bare W(110) surface, bis(tert-butylimido)bis(dimethylamido)molybdenum adsorbed on a full inhibitor layer of butanethiol (bound by BuSH → C4H9S* + ½ H2; 6.1 per nm²), 1.48 nm² cell, gas at 10 Pa by transition-state theory on r2SCAN+rVV10 (remark: not checked against measurements; with estimated vibrations) => log10 of the equilibrium fractional coverage by the intact molecule, ignoring reactions (250 °C) -11.1
methyl-functionalized amorphous SiO2 (model of SiOCH) with 2.8 Si-CH3/nm² and 1.4 OH/nm², bis(ethylcyclopentadienyl)ruthenium adsorbed on a full inhibitor layer of (3-aminopropyl)triethoxysilane (bound by APTES + H* → SiC7H18NO2* + C2H6O; 0.7 per nm²), 1.45 nm² cell, gas at 10 Pa by transition-state theory on rev-vdW-DF2//r2SCAN+rVV10 (remark: not checked against measurements; one patch of a glass that a learned potential made; the slab may have a lower form; with estimated vibrations) => log10 of the equilibrium fractional coverage by the intact molecule, ignoring reactions (250 °C) -7.9
pristine TiN(100), diethylzinc adsorbed on a full inhibitor layer of butanethiol (bound by BuSH → C4H9S* + ½ H2; 5.6 per nm²), less one molecule per cell,, 1.78 nm² cell, gas at 10 Pa by transition-state theory on rev-vdW-DF2//r2SCAN+rVV10 (remark: not checked against measurements; the reference layer relaxed to a lower form; with estimated vibrations) => log10 of the equilibrium fractional coverage by the intact molecule, ignoring reactions (250 °C) -9.6
aminated (001) surface of monoclinic HfO2 with bridging NH2 and OH densities of 3.8 and 3.8 nm⁻², respectively, MoOCl4 adsorbed, 1.06 nm² cell, gas at 10 Pa by transition-state theory on optB88-vdW//r2SCAN+rVV10 (remark: not checked against measurements; the slab has a lower form) => log10 of the equilibrium fractional coverage by the intact molecule, ignoring reactions (250 °C) -4.0
bare Cu(100) surface, tetrakis(dimethylamido)hafnium adsorbed on a full inhibitor layer of butanethiol (bound by BuSH → C4H9S* + ½ H2; 5.9 per nm²), less one molecule per cell,, 1.01 nm² cell, gas at 10 Pa by transition-state theory on rev-vdW-DF2//r2SCAN+rVV10 (remark: not checked against measurements; the reference layer relaxed to a lower form; with estimated vibrations) => log10 of the equilibrium fractional coverage by the intact molecule, ignoring reactions (250 °C) -10.2
amorphous TiO2 surface of 4.1 OH/nm² carrying the O-MoOCl3* product of the MoOCl4 step O-H* + MoOCl4 → O-MoOCl3* + HCl, H2 adsorbed, 1.46 nm² cell, gas at 10 Pa by transition-state theory on optB88-vdW//r2SCAN+rVV10 (remark: not checked against measurements; one patch of a glass that a learned potential made) => log10 of the equilibrium fractional coverage by the intact molecule, ignoring reactions (250 °C) -7.3
bare Ru(0001) surface, methoxo(methyl)bis(methylcyclopentadienyl)hafnium adsorbed, 1.01 nm² cell, gas at 10 Pa by transition-state theory on r2SCAN+rVV10 (remark: crowded by its periodic images; the adsorbed molecule has a nearly broken bond) => log10 of the equilibrium fractional coverage by the intact molecule, ignoring reactions (250 °C) 0.0
(110) face of molybdenum with a half monolayer of atomic oxygen adsorbed in threefold hollow positions (2×1 periodicity), HfCl4 adsorbed on a full inhibitor layer of (dimethylamino)trimethylsilane (bound by SiMe3(NMe2) → SiC3H9* + C2H6N*; 1.1 per nm²), less one molecule per cell,, 1.82 nm² cell, gas at 10 Pa by transition-state theory on optB88-vdW//r2SCAN+rVV10 (remark: not checked against measurements; with estimated vibrations) => log10 of the equilibrium fractional coverage by the intact molecule, ignoring reactions (250 °C) 0.0
hydroxylated monoclinic ZrO2(-111), with 4.5 bridging OH per nm², carrying the product of O-H* + MoO2(acac)2 → O-MoO2(acac)* + Hacac, H2 adsorbed, 1.33 nm² cell, gas at 10 Pa by transition-state theory on rev-vdW-DF2//r2SCAN+rVV10 (remark: not checked against measurements) => log10 of the equilibrium fractional coverage by the intact molecule, ignoring reactions (250 °C) -8.1
non-crystalline RuO2 skin on Ru(0001) carrying 3.8 OH groups per nm² (native oxide of ruthenium, modelled), bis(ethylcyclopentadienyl)ruthenium adsorbed on a full inhibitor layer of bis(dimethylamino)dimethylsilane (bound by SiMe2(NMe2)2 + H* → SiC4H12N* + C2H7N; 1.9 per nm²), 1.57 nm² cell, gas at 10 Pa by transition-state theory on r2SCAN+rVV10 (remark: not checked against measurements; one patch of a glass that a learned potential made; with estimated vibrations) => log10 of the equilibrium fractional coverage by the intact molecule, ignoring reactions (250 °C) -7.2
amorphous Al2O3 with 7.2 OH per nm², MoO2Cl2 adsorbed on a full inhibitor layer of octylphosphonic acid (bound by OctPO3H2 → OctPO3H2*; 4.5 per nm²), less one molecule per cell,, 1.11 nm² cell, gas at 10 Pa by transition-state theory on r2SCAN+rVV10 (remark: not checked against measurements; one patch of a glass that a learned potential made; the reference layer relaxed to a lower form; the slab has a lower form; with estimated vibrations) => log10 of the equilibrium fractional coverage by the intact molecule, ignoring reactions (400 °C) -6.7
bare Pt(111) surface, MoCl5 adsorbed on a full inhibitor layer of butylphosphonic acid (bound by BuPO3H2 → PC4H10O3* + ½ H2; 4.8 per nm²), 1.67 nm² cell, gas at 10 Pa by transition-state theory on r2SCAN+rVV10 (remark: not checked against measurements; with estimated vibrations) => log10 of the equilibrium fractional coverage by the intact molecule, ignoring reactions (400 °C) -6.9
hydroxylated h-La2O3(0001) with 10.0 OH nm⁻², tricarbonyl(trimethylenemethane)ruthenium adsorbed on a full inhibitor layer of aniline (bound by aniline + OH* → C6H6N* + H2O; 3.3 per nm²), less one molecule per cell,, 1.20 nm² cell, gas at 10 Pa by transition-state theory on r2SCAN+rVV10 (remark: not checked against measurements; the slab has a lower form; the surface has many forms, and lower ones may exist; with estimated vibrations) => log10 of the equilibrium fractional coverage by the intact molecule, ignoring reactions (250 °C) -6.7
Si(100)-(2×1), with one OH and one H on each dimer, and every OH on the same side of the row, tetrakis(dimethylamido)hafnium adsorbed on a full inhibitor layer of (dimethylamino)trimethylsilane (bound by SiMe3(NMe2) + H* → SiC3H9* + C2H7N; 3.4 per nm²), less one molecule per cell,, 1.18 nm² cell, gas at 10 Pa by transition-state theory on r2SCAN+rVV10 (remark: not checked against measurements; with estimated vibrations) => log10 of the equilibrium fractional coverage by the intact molecule, ignoring reactions (250 °C) -8.1
amorphous Si3N4 with 4.3×10¹⁴ cm⁻² NH2 and 4.3×10¹⁴ cm⁻² NH, bis(ethylcyclopentadienyl)ruthenium adsorbed on a full inhibitor layer of pinacolborane (bound by HBpin + H* → BC6H12O2* + H2; 1.7 per nm²), less one molecule per cell,, 1.16 nm² cell, gas at 10 Pa by transition-state theory on ωB97M-V//r2SCAN+rVV10 (remark: not checked against measurements; one patch of a glass that a learned potential made; the slab has a lower form; with estimated vibrations) => log10 of the equilibrium fractional coverage by the intact molecule, ignoring reactions (250 °C) -2.7
bare Rh(111) surface, MoCl5 adsorbed on a full inhibitor layer of (dimethylamino)trimethylsilane (bound by SiMe3(NMe2) → SiC5H14N* + ½ H2; 2.0 per nm²), 0.99 nm² cell, gas at 10 Pa by transition-state theory on r2SCAN+rVV10 (remark: not checked against measurements; r2SCAN+rVV10's magnetism here may be an artefact; the inhibitors move aside, over an unknown barrier; with estimated vibrations) => log10 of the equilibrium fractional coverage by the intact molecule, ignoring reactions (400 °C) 0.0
amorphous WO3 with 4.1 OH/nm² (model of the native oxide on W), tetrakis(dimethylamido)hafnium adsorbed on a full inhibitor layer of butylphosphonic acid (bound by BuPO3H2 + OH* → PC4H10O3* + H2O; 1.4 per nm²), 1.46 nm² cell, gas at 10 Pa by transition-state theory on r2SCAN+rVV10 (remark: not checked against measurements; one patch of a glass that a learned potential made; with estimated vibrations) => log10 of the equilibrium fractional coverage by the intact molecule, ignoring reactions (250 °C) -7.1
model native oxide of Mo: a-MoO3, 4.1 OH nm⁻², H2O adsorbed on a full inhibitor layer of bis(dimethylamino)dimethylsilane (bound by SiMe2(NMe2)2 + H* → SiC4H12N* + C2H7N; 2.0 per nm²), 1.46 nm² cell, gas at 10 Pa by transition-state theory on r2SCAN+rVV10 (remark: this method missed its lab check on layers' densities and losses; one patch of a glass that a learned potential made) => log10 of the equilibrium fractional coverage by the intact molecule, ignoring reactions (250 °C) -4.2